Calculated properties

Y4NpS5 (I4/mmm) / r²SCAN / sizes of spin moments (with spin-orbit coupling, Np): 3.40 μB
Ra2CuSi2O7 (P-421m) / r²SCAN / sizes of spin moments (with spin-orbit coupling, Cu): 0.68 μB
Tl3CrSe3 (P21/m) / r²SCAN+rVV10 / sizes of spin moments (with spin-orbit coupling, Cr): 2.95 μB
NaUF5 (P21/c) / r²SCAN+U / sizes of spin moments (with spin-orbit coupling, U): 1.52 μB / net spin moment (with spin-orbit coupling): 1.88 μB per formula unit
PbFe3(CO3)4 (C2) / r²SCAN+U / sizes of spin moments (with spin-orbit coupling, Fe): 3.46 μB / net spin moment (with spin-orbit coupling): 4.00 μB per formula unit
CsSr2PuO5 (Immm) / r²SCAN / sizes of spin moments (with spin-orbit coupling, Pu): 2.61 μB
Tl2Co3RuF12 (C2/m) / r²SCAN+U / sizes of spin moments (with spin-orbit coupling, Co): 2.61 μB / sizes of spin moments (with spin-orbit coupling, Ru): 1.16 μB / net spin moment (with spin-orbit coupling): 1.00 μB per formula unit
CsTl2OsCl8 (P2/m) / r²SCAN+rVV10 / sizes of spin moments (with spin-orbit coupling, Os): 1.32 μB
BiZrIrO6 (P-31c) / r²SCAN / sizes of spin moments (with spin-orbit coupling, Ir): 0.69 μB / net spin moment (with spin-orbit coupling): 1.71 μB per formula unit
Sc6Sn2C (Fm-3m) / r²SCAN / sizes of spin moments (with spin-orbit coupling, Sc): 0.21 μB / net spin moment (with spin-orbit coupling): 2.84 μB per formula unit
FePt3Cu2 (Cmmm) / r²SCAN / sizes of spin moments (with spin-orbit coupling, Fe): 3.45 μB / sizes of spin moments (with spin-orbit coupling, Pt): 0.12 μB
Rb2UTe3O12 (R-3m) / r²SCAN / sizes of spin moments (with spin-orbit coupling, U): 0.87 μB